First-principles data

- non-crystalline SiO2 with 1 mol of OH per 6 mol of Si (simulation cell Si36O75H6), reaction Si-O + HF → Si-F + H-O of one molecule with one Si-O bond, scission of one 1.62 Å bond chosen for its low-energy product, with 4 O around the attacked silicon and 2 Si subtending 138° at the leaving oxygen: r2SCAN+rVV10 (remark: not checked against measurements; the glass is a bond-switching model) initial-state energy (molecule next to the bond) referenced to the free gas and the bare glass -0.56 eV
- vitreous SiO2, reaction Si-O + CH3OH → Si-OCH3 + H-O of one molecule with one Si-O bond, one representative site, d(Si–O) = 1.63 Å, ∠Si–O–Si = 126°, attacked Si bound to 4 O, leaving O to 2 Si: rev-vdW-DF2 on r2SCAN+rVV10 geometries (remark: not checked against measurements; a learned potential made the glass) initial-state energy (molecule next to the bond) referenced to the free gas and the bare glass 0.29 eV
- borosilicate glass (Si30B8O72 model, Si:B = 15:4), reaction Si-O + H2O → Si-OH + H-O of one molecule with one Si-O bond, one representative site, d(Si–O) = 1.63 Å, ∠Si–O–Si = 124°, attacked Si bound to 4 O, leaving O to 2 Si: r2SCAN+rVV10 (remark: not checked against measurements; the glass is a bond-switching model) initial-state energy (molecule next to the bond) referenced to the free gas and the bare glass -0.61 eV
- hydrogenated amorphous silicon carbonitride (SiCN:H) with 39% H (modelled as Si36N22C28H54), reaction Si-C + CH3OH → Si-OCH3 + H-C of one molecule with one Si-C bond, at one 1.87 Å bond picked as typical, with the attacked Si bonded to 1 N and 3 C, and the leaving C to 2 H and 2 Si at angles of 105°, 113° and 117° to the bond: r2SCAN+rVV10 (remark: not checked against measurements; the glass is a bond-switching model) initial-state energy (molecule next to the bond) referenced to the free gas and the bare glass -0.53 eV
- borophosphosilicate glass with three B and two P to 14 Si (modelled as Si28B6P4O75), reaction P-O + NH3 → P-NH2 + H-O of one molecule with one P-O bond, at one 1.58 Å bond picked as typical, with the attacked P bonded to 4 O, and the leaving O to 1 B and 1 P at an angle of 140° to the bond: rev-vdW-DF2 on r2SCAN+rVV10 geometries (remark: not checked against measurements; the glass is a bond-switching model; other bonds change too) initial-state energy (molecule next to the bond) referenced to the free gas and the bare glass -0.67 eV
- vitreous Al2O3, reaction Al-O + HF → Al-F + H-O of one molecule with one Al-O bond, for one 1.85 Å Al–O bond chosen for its low-energy transition state, attacked Al coordinated by 5 O, leaving O by 3 Al, Al–O–Al angles 92° and 145° to that bond: r2SCAN on r2SCAN+rVV10 geometries (remark: not checked against measurements; a learned potential made the glass; the search is unsure in glasses with a metal) initial-state energy (molecule next to the bond) referenced to the free gas and the bare glass -0.36 eV
- Si44O66 model of amorphous SiOₓ with x = 1.5, reaction Si-Si + NH3 → Si-NH2 + H-Si of one molecule with one Si-Si bond, one bond selected for low TS energy, r = 2.42 Å, CN(attacked Si) = 2 O + 2 Si, CN(leaving Si) = 2 O + 2 Si, angles to the bond at the leaving atom 102°, 111° and 117°: r2SCAN on r2SCAN+rVV10 geometries (remark: not checked against measurements; the glass is a bond-switching model) initial-state energy (molecule next to the bond) referenced to the free gas and the bare glass -0.02 eV
- SiBCN (amorphous, 8 at% H, model formula Si28B24N54C8H10), reaction Si-C + H2 → Si-H + H-C of one molecule with one Si-C bond, attack on Si bonded to 3 N and 1 C, at one 1.82 Å bond chosen for a low-energy TS, the leaving C linked to 1 B and 2 Si with angles of 106° and 133° to that bond: r2SCAN on r2SCAN+rVV10 geometries (remark: not checked against measurements; the glass is a bond-switching model; other bonds change too; this glass's gap and easiest reactions may be those of defects; counted from a lower form of the glass) initial-state energy (molecule next to the bond) referenced to the free gas and the bare glass -0.07 eV
- vitreous GeS2, reaction Ge-S + HF → Ge-F + H-S of one molecule with one Ge-S bond, one representative site, d(Ge–S) = 2.23 Å, ∠Ge–S–Ge = 109°, attacked Ge bound to 4 S, leaving S to 2 Ge: r2SCAN+rVV10 (remark: not checked against measurements; a learned potential made the glass) initial-state energy (molecule next to the bond) referenced to the free gas and the bare glass -0.03 eV
- hydrogenated amorphous carbon (a-C:H) with 36% H (modelled as C96H54), reaction C=C + H2O → C(OH)-CH of one molecule with one C=C bond, at one 1.34 Å bond picked for a low transition state, with the attacked C bonded to 3 C, and the double bond's other C to 1 H and 2 C at angles of 116° and 128° to the bond: PBE0-D3(BJ) on r2SCAN+rVV10 geometries (remark: not checked against measurements; the glass is a bond-switching model) initial-state energy (molecule next to the bond) referenced to the free gas and the bare glass -0.31 eV
- vitreous Al2SiO5, reaction Al-O + H2O → Al-OH + H-O of one molecule with one Al-O bond, one 1.7 Å bond screened for low saddle-point and product energies, nearest neighbours 4 O for the attacked Al and 2 Al for the leaving O, whose bond angle is 126°: rev-vdW-DF2 on r2SCAN+rVV10 geometries (remark: not checked against measurements; a learned potential made the glass; other bonds change too; the search is unsure in glasses with a metal) initial-state energy (molecule next to the bond) referenced to the free gas and the bare glass -1.06 eV
- vitreous Zn2SiO4, reaction Zn-O + H2O → Zn-OH + H-O of one molecule with one Zn-O bond, one representative scissile bond (1.9 Å), attacked Zn centre bound to 4 O, leaving-group O bound to 1 Si and 2 Zn at 113° and 119° to the scissile bond: r2SCAN on r2SCAN+rVV10 geometries (remark: not checked against measurements; a learned potential made the glass; other bonds change too; the search is unsure in glasses with a metal; includes a lasting rearrangement of the glass) initial-state energy (molecule next to the bond) referenced to the free gas and the bare glass 0.15 eV
- amorphous SiCN:H dielectric whose H atomic fraction is 21% (represented by Si46N32C26H28), reaction Si-N + H2O → Si-OH + H-N of one molecule with one Si-N bond, at one 1.79 Å bond picked for a low transition state and for a low product, with the attacked Si bonded to 1 H and 3 N, and the leaving N to 3 Si at angles of 89° and 120° to the bond: r2SCAN+rVV10 (remark: not checked against measurements; the glass is a bond-switching model; this glass's gap and easiest reactions may be those of defects) initial-state energy (molecule next to the bond) referenced to the free gas and the bare glass -0.70 eV
- methylated silica glass (SiCOH) with equal numbers of methyl groups and Si atoms (simulation cell Si22C22O33H66), reaction Si-O + HCl → Si-Cl + H-O of one molecule with one Si-O bond, one 1.65 Å bond chosen for a low-energy final state, first coordination shell 3 O + 1 C around the attacked Si and 2 Si around the leaving O, whose bond angle is 128°: r2SCAN on r2SCAN+rVV10 geometries (remark: not checked against measurements; the glass is a bond-switching model) initial-state energy (molecule next to the bond) referenced to the free gas and the bare glass 0.01 eV
- vitreous Si2N2O, reaction Si-N + HBr → Si-Br + H-N of one molecule with one Si-N bond, one site selected as typical, initial bond length 1.75 Å, attacked Si linked to 2 O and 2 N, leaving-group N to 3 Si at 131° and 132° to the bond being broken: PBE0-D3(BJ) on r2SCAN+rVV10 geometries (remark: not checked against measurements; a learned potential made the glass) initial-state energy (molecule next to the bond) referenced to the free gas and the bare glass 1.25 eV
- a-BN with sp² hybridization, reaction B-N + NH3 → B-NH2 + H-N of one molecule with one B-N bond, for one 1.48 Å B–N bond chosen for its low-energy transition state, attacked B coordinated by 3 N, leaving N by 3 B, B–N–B angles 102° and 143° to that bond: PBE0-D3(BJ) on r2SCAN+rVV10 geometries (remark: not checked against measurements; the glass is a bond-switching model) initial-state energy (molecule next to the bond) referenced to the free gas and the bare glass -1.39 eV
- vitreous HfSiO4, reaction Hf-O + NH3 → Hf-NH2 + H-O of one molecule with one Hf-O bond, single typical site: bond length 2.16 Å, Hf under attack with 7 O neighbors, departing O with 3 Hf neighbors and angles to the bond of 90° and 147°: PBE0-D3(BJ) on r2SCAN+rVV10 geometries (remark: not checked against measurements; a learned potential made the glass; other bonds change too; the search is unsure in glasses with a metal) initial-state energy (molecule next to the bond) referenced to the free gas and the bare glass -0.86 eV
- OSG network (SiCOH) of composition Si32C16O48H32 whose bridging units are 25% CH2, reaction Si-O + HCl → Si-Cl + H-O of one molecule with one Si-O bond, attack on Si bonded to 3 O and 1 C, cleaving one 1.63 Å bond to O that bridges 2 Si at 130°, site chosen for low TS energy: r2SCAN+rVV10 (remark: not checked against measurements; the glass is a bond-switching model) initial-state energy (molecule next to the bond) referenced to the free gas and the bare glass -0.48 eV
- vitreous AlN, reaction Al-N + H2 → Al-H + H-N of one molecule with one Al-N bond, for one 1.97 Å bond chosen as representative, with 4 N around the Al under attack and 4 Al around the leaving N, at 89°, 107° and 112° to the bond: r2SCAN on r2SCAN+rVV10 geometries (remark: not checked against measurements; a learned potential made the glass; the search is unsure in glasses with a metal) initial-state energy (molecule next to the bond) referenced to the free gas and the bare glass 1.39 eV
- a-SiOC (9 at.% C, H-free, Si42C10O64 supercell), reaction Si-O + HF → Si-F + H-O of one molecule with one Si-O bond, one representative site, d(Si–O) = 1.61 Å, ∠Si–O–Si = 122°, attacked Si bound to 4 O, leaving O to 2 Si: r2SCAN+rVV10 (remark: not checked against measurements; the glass is a bond-switching model) initial-state energy (molecule next to the bond) referenced to the free gas and the bare glass -0.48 eV
- Si32P4O74 model of phosphosilicate glass with one phosphorus atom per eight silicon atoms, reaction Si-O + HCl → Si-Cl + H-O of one molecule with one Si-O bond, one representative site, d(Si–O) = 1.61 Å, ∠Si–O–Si = 158°, attacked Si bound to 4 O, leaving O to 2 Si: rev-vdW-DF2 on r2SCAN+rVV10 geometries (remark: not checked against measurements; the glass is a bond-switching model) initial-state energy (molecule next to the bond) referenced to the free gas and the bare glass -0.24 eV
- vitreous Ta3N5, reaction Ta-N + H2O → Ta-OH + H-N of one molecule with one Ta-N bond, one 1.93 Å bond screened for low saddle-point and product energies, nearest neighbours 6 N for the attacked Ta and 2 Ta for the leaving N, whose bond angle is 145°: PBE0-D3(BJ) on r2SCAN+rVV10 geometries (remark: not checked against measurements; a learned potential made the glass; other bonds change too; the search is unsure in glasses with a metal) initial-state energy (molecule next to the bond) referenced to the free gas and the bare glass -0.50 eV
- low-k organosilicate glass (SiCOH) with a 1:3 CH3:Si ratio (Si30C10O55H30 supercell), reaction Si-CH3 + HF → Si-F + CH4 of one molecule with one Si-CH3 bond, at a typical Si–C linkage of 1.83 Å, target Si bonded to 3 O and 1 C, leaving C to 3 H and 1 Si, with Si–C–X angles of 110°, 111° and 112°: r2SCAN+rVV10 (remark: not checked against measurements; the glass is a bond-switching model) initial-state energy (molecule next to the bond) referenced to the free gas and the bare glass -0.44 eV
- amorphous Si44N62H26 (a model of SiN:H at 20 at.% H concentration), reaction Si-H + NH3 → Si-NH2 + H2 of one molecule with one Si-H bond, one 1.48 Å bond selected for low TS energy, d(Si–H) = 1.48 Å and d(Si–N) = 1.78, 1.81, 1.82 Å at the attacked Si, leaving H bonded to 1 Si: rev-vdW-DF2 on r2SCAN+rVV10 geometries (remark: not checked against measurements; the glass is a bond-switching model) initial-state energy (molecule next to the bond) referenced to the free gas and the bare glass -0.64 eV
- porous organosilica glass (SiCOH) with Me/Si = 2/3 (simulation cell: Si27C18O45H54), reaction Si-O + NH3 → Si-NH2 + H-O of one molecule with one Si-O bond, single typical site: bond length 1.62 Å, Si under attack with 3 O and 1 C neighbors, departing O with 2 Si neighbors and a bond angle of 141°: rev-vdW-DF2 on r2SCAN+rVV10 geometries (remark: not checked against measurements; the glass is a bond-switching model) initial-state energy (molecule next to the bond) referenced to the free gas and the bare glass -0.27 eV
- a-SiC:H (42 at.% H, Si40C44H60), reaction Si-C + NH3 → Si-NH2 + H-C of one molecule with one Si-C bond, for cleavage of one typical Si–C bond of length 1.9 Å, Si center bound to 4 C, departing C bound to 2 H and 2 Si, angles at C of 106°, 108° and 109° to the bond: r2SCAN on r2SCAN+rVV10 geometries (remark: not checked against measurements; the glass is a bond-switching model) initial-state energy (molecule next to the bond) referenced to the free gas and the bare glass 0.23 eV
- vitreous Ta2O5, reaction Ta-O + NH3 → Ta-NH2 + H-O of one molecule with one Ta-O bond, one representative site, d(Ta–O) = 2.02 Å, ∠Ta–O–Ta = 167°, attacked Ta bound to 6 O, leaving O to 2 Ta: r2SCAN on r2SCAN+rVV10 geometries (remark: not checked against measurements; a learned potential made the glass; other bonds change too; the search is unsure in glasses with a metal) initial-state energy (molecule next to the bond) referenced to the free gas and the bare glass -0.61 eV
- vitreous TiO2, reaction Ti-O + NH3 → Ti-NH2 + H-O of one molecule with one Ti-O bond, single typical site: bond length 1.92 Å, Ti under attack with 6 O neighbors, departing O with 3 Ti neighbors and angles to the bond of 97° and 155°: PBE0-D3(BJ) on r2SCAN+rVV10 geometries (remark: not checked against measurements; a learned potential made the glass; other bonds change too; the search is unsure in glasses with a metal) initial-state energy (molecule next to the bond) referenced to the free gas and the bare glass 1.54 eV
- amorphous MgAl2O4, reaction Al-O + H2O → Al-OH + H-O of one molecule with one Al-O bond, at one 1.83 Å bond picked for a low transition state, with the attacked Al bonded to 4 O, and the leaving O to 3 Al at angles of 112° and 131° to the bond: r2SCAN+rVV10 (remark: not checked against measurements; a learned potential made the glass; other bonds change too; the search is unsure in glasses with a metal; includes a lasting rearrangement of the glass) initial-state energy (molecule next to the bond) referenced to the free gas and the bare glass -0.21 eV
- fluorosilicate glass (SiOF) with 7% F (modelled as Si36F8O68), reaction Si-F + NH3 → Si-NH2 + HF of one molecule with one Si-F bond, at one 1.58 Å bond picked as typical, with the attacked Si bonded to F at 1.58, O at 1.60, O at 1.62 and O at 1.62 Å, and the leaving F to 1 Si: r2SCAN+rVV10 (remark: not checked against measurements; the glass is a bond-switching model) initial-state energy (molecule next to the bond) referenced to the free gas and the bare glass -0.44 eV
- hydrogenated amorphous silicon, with 10% H (modelled as H12Si108), reaction Si-Si + H2O → Si-OH + H-Si of one molecule with one Si-Si bond, at one 2.45 Å bond picked for a low transition state, with the attacked Si bonded to 1 H and 3 Si, and the leaving Si to 4 Si at angles of 109°, 119° and 122° to the bond: r2SCAN+rVV10 (remark: not checked against measurements; a learned potential made the glass; some cells of the glass have a lower form) initial-state energy (molecule next to the bond) referenced to the free gas and the bare glass -0.50 eV
- SiOCN (amorphous, 11 at% H, model formula Si40O40N18C10H14), reaction Si-N + HCl → Si-Cl + H-N of one molecule with one Si-N bond, one site picked for a low product, d(Si–N) = 1.75 Å, CN(attacked Si) = 2 O + 2 N, CN(leaving N) = 3 Si, ∠Si–N–Si = 125° and 126° to this bond: r2SCAN on r2SCAN+rVV10 geometries (remark: not checked against measurements; the glass is a bond-switching model) initial-state energy (molecule next to the bond) referenced to the free gas and the bare glass -0.25 eV